First-principles data

[r2SCAN] SrHfSnS5 in C2/c: volume = 26 Å³/atom
[r²SCAN+rVV10] LiTlBr4 (011) in P21/c: surface energy = 0.1 J/m2
[GW (G0W0@HSE06)] Na3Cd4VS8 in P-4, start: HSE06: calculated band gap = 2.4 eV
[r2SCAN] CaHfO in Cm: formation energy = -2.1 eV/atom
[the learned potential PET-MAD, at its own relaxed structure and not DFT's] IrSb2O5 in P222: volume in a learned potential, at its own relaxed structure = 12.87 Å³ per atom, formation energy in a learned potential, at its own relaxed structures = -0.980 eV per atom, energy above rivals in a learned potential, at its own relaxed structures = 303 meV per atom
[HSE06] SnGeS2 in P21: calculated least direct gap = 2.24 eV
[r²SCAN+rVV10] MnS in P-3m1: shear modulus = 18 GPa, Young's modulus = 50 GPa
[r2SCAN] Be15Al4O21 (010) in Cm: surface energy = 1.6 J/m2
[r2SCAN] Ag2O3 in Fdd2: calculated band gap = 0.7 eV
[r2SCAN] Ba3Fe2Sc2Ge2O5 in I4/mmm: density = 5.59 g/cm³, energy above competing phases = 37 meV/atom, cohesive energy = 5.56 eV/atom, states at Fermi level = 0.17 per eV per atom
[r2SCAN] Nb2Rh2B3 in Cmc21: volume = 11 Å³/atom
[r²SCAN+U] BiCuMnGeO6 in Pnma: volume = 13 Å³/atom
[r²SCAN+U+rVV10] CuSi2O5 in P2/m: calculated least direct gap = 3.17 eV
[r2SCAN] LiMnC (001) in P4/nmm: work function = 1.6 eV
[BEEF-vdW] Hf4S5 in Cm, compare: mixture: formation energy in BEEF-vdW = -1.496 eV per atom, spread of the formation energy over BEEF-vdW's ensemble = 0.141 eV per atom, spread of the energy above the mixture of its competing phases = 7 meV per atom, share of the ensemble in which it lies below the mixture of its competing phases = 52 %
[r²SCAN+U] SrLaCoSbO6 in Pc: volume = 13 Å³/atom